Computed values

- ZrSn3S4Se4 (space group P3m1): PET-MAD-S 1.6+D3(BJ) (machine-learned potential) cell volume per atom 24 Å^3/atom
- SrB6 (space group Pm-3m, #221), at the lattice parameters of LaB6: DFT-PBE average distance from each atom to its closest neighbor 1.878 Å, ⟨dNN⟩ (Sr site, 24-fold coordination) 3.055 Å
- InGa5As6 (space group Pmm2, #25), sheared by +4.5% between the [001] and [100] axes: DFT-PBEsol (remark: doubtful: the gap is so narrow that the bands may be crossed or inverted) theoretical band gap 0.1 eV
- Ni2Cu3 (space group C2/m, #12), -1.5% biaxial strain parallel to (001): DFT (LDA) (remark: doubtful: the average over energy may be far from the value at the Fermi level itself, and can even change the other way) DOS within ~0.2 eV of EF 0.743 states/eV per atom
- Sc3Ga2AlN6 (space group Cm), at 16 GPa: DFT-PBEsol theoretical band gap 1.7 eV
- Bi5Sb3 (space group R3m), at 1.5 GPa: MACE-MPA-0 (machine-learned potential) cell volume per atom 34 Å^3/atom
- Ru2Pt (space group P-3m1, #164), at the lattice parameters of Ru2Co: DFT-PBE ρλ product along [001] 8.089 10⁻¹⁶ Ω m²
- CdHgSSe (space group P3m1, #156), -3% biaxial strain parallel to (0001): Stillinger-Weber (force field) (remark: without LO-TO splitting) ω_max(Γ) 354 cm-1